First-principles data

## trigonal Al5CuAgIr in P3m1
OFR2 results
E_f: -0.31 eV/atom

## InTaNi2 in P4/mmm
r2SCAN+rVV10 results
E_f: -0.19 eV/atom

## tetragonal InNa2BO4 in I-4
RPA@r2SCAN results
remark: doubtful: it includes the strain energy of another functional's geometry
E_f: -2.06 eV/atom

## triclinic GaAlBe2Si2N6 in P1
PBEsol results
E_f: -1.23 eV/atom

## monoclinic Ag3NiPt2 in C2/m
PBEsol results
E_f: 0.04 eV/atom

## trigonal BAl2Sb2As in P3m1
r2SCAN-L results
E_f: 0.16 eV/atom

## rhombohedral AgYSeTe in R-3m
PBEsol results
E_f: -1.05 eV/atom

## orthorhombic Al3Cu3Zr2Sc in Amm2
PET-MAD-S 1.6 (machine-learned potential) results
E_f: -0.49 eV/atom

## cubic GaNiMo4S8 in F-43m
optB86b-vdW results
remark: doubtful: it includes the strain energy of another functional's geometry
E_f: -0.87 eV/atom

## V2Re2Mo3 in C2/m
HSE06 results
remark: doubtful: it includes the strain energy of another functional's geometry
E_f: -0.22 eV/atom

## tetragonal SnPt6Ta in P4/mmm
PET-OMat-S (machine-learned potential) results
E_f: -0.54 eV/atom

## tetragonal NbTiSc2Ge2 in P-4m2
HSE06 results
remark: doubtful: it includes the strain energy of another functional's geometry
E_f: -0.80 eV/atom

## trigonal MnV2 in P-3m1
RPA@PBEsol results
remark: doubtful: it includes the strain energy of another functional's geometry
E_f: -0.21 eV/atom

## tetragonal Au2Nb5 in I4/mmm
PET-OMat-S (machine-learned potential) results
E_f: -0.10 eV/atom

## hexagonal Sr2Zn2GeSn in P-6m2
SG4 results
E_f: -0.51 eV/atom

## orthorhombic Zn2Mg3S2Te3 in Imm2
r2SCAN+SOC results
remark: doubtful: it includes the strain energy of another functional's geometry
E_f: -1.00 eV/atom

## rhombohedral Ta4C3P in R-3m
PBEsol results
E_f: -0.67 eV/atom

## AuSbSn in R-3m
PET-OMat-S (machine-learned potential) results
E_f: -0.08 eV/atom

## TaTe2 in P63/mmc
r2SCAN results
remark: doubtful: it includes the strain energy of another functional's geometry
E_f: -0.39 eV/atom

## tetragonal PbCa3Se4 in I4/mmm
HSE06 results
E_f: -1.80 eV/atom

## SrZnC2O6 in R-3
MACE-MPA-0 (machine-learned potential) results
E_f: -2.01 eV/atom

## trigonal V3Ti3CN5 in P3m1
MACE-MPA-0 (machine-learned potential) results
E_f: -1.28 eV/atom

## Sr2ScTaO6 in P4/mmm
vdW-DF-C09 results
remark: doubtful: it includes the strain energy of another functional's geometry
E_f: -3.50 eV/atom

## hexagonal RuWTi2N4 in P-6m2
HSE06 results
E_f: -0.65 eV/atom